Simulation summary

Formula, Functional, Remark, Minimum energy thermochemically required for the reaction at 0 K [eV]
the gas-phase dissociative ionization e⁻ + Si(GeH3)F3 → SiF3 + GeH3⁺ + 2 e⁻, r2SCAN-D4//ωB97X-D3(BJ), not checked against measurements, 11.35